{"formula": "bimolecular gas-phase exchange MoO(CH3)Cl3 + Al(CH3)3 → MoO(CH3)2Cl2 + Al(CH3)2Cl", "xc": "transition-state theory with Eckart tunneling on r2SCAN-D4//ωB97X-D3(BJ)", "remark": "not checked against measurements; overstated, as the saddle lies below the reactants", "common logarithm of the high-pressure limiting rate coefficient in cm³ molecule⁻¹ s⁻¹ at 100 °C": -13.8, "common logarithm of the high-pressure limiting rate coefficient in cm³ molecule⁻¹ s⁻¹ at 200 °C": -14.2, "common logarithm of the high-pressure limiting rate coefficient in cm³ molecule⁻¹ s⁻¹ at 300 °C": -14.5, "common logarithm of the high-pressure limiting rate coefficient in cm³ molecule⁻¹ s⁻¹ at 400 °C": -14.6}
{"formula": "hydrogen at an interstitial site near the junction of orthorhombic-phase Hf0.5Zr0.5O2(100) and amorphous Al2O3", "case": "0.1 Å inside a-Al2O3 from interface 1, coordinated by 1 O (q = +1) or 2 Al (q = -1)", "xc": "HSE06 hybrid DFT", "remark": "one site in one model; the H stays a proton, with its electrons on the stack's own atoms; its depth differs with its charge; this method missed its lab check", "disproportionation energy U_eff for 2 D^q → D^(q+1) + D^(q−1), q = 0 [eV]": -2.15}
{"formula": "GaP", "sg": "F-43m", "case": "Ga primary knock-on atom (PKA), single 18.8 eV recoil event, 4 P nearest neighbours, 144-atom supercell at 0 K, initial velocity ~3° from [100] and 53° from the vector to one of those neighbours, aimed to miss the P atom 4.2 Å ahead by 1.8 Å", "xc": "HSE06 on r2SCAN geometries", "remark": "not checked against measurements", "excess potential energy ΔE_pot over the pristine lattice at the trajectory's highest-energy snapshot [eV]": 14.20}
{"formula": "Al2O3 on cation-terminated In0.5Ga0.5As(001)", "case": "As atom (bonded to 1 Ga at 2.52 Å and 2 In at 2.59 to 2.63 Å; 2.7 Å from the defect's centre; 1.9 Å into the In0.5Ga0.5As from the interface) at a Ga dangling bond (backed by two As and one O) with Si in place of the Ga (charge 0; 0.2 Å into the In0.5Ga0.5As from the interface) in a stack", "xc": "PBEsol ΔSCF on HSE06 geometries", "remark": "atoms' shifts narrowly missed their lab check; one small model of the interface; the alloy is an ordered stand-in", "As 3d core-level shift relative to the mean binding energy inside defect-free In0.5Ga0.5As [eV]": 0.03, "initial-state component of the As 3d binding-energy shift, referenced to the average peak position inside the pristine In0.5Ga0.5As [eV]": 0.06, "final-state contribution to the As 3d binding-energy shift relative to the mean line inside defect-free In0.5Ga0.5As [eV]": -0.03}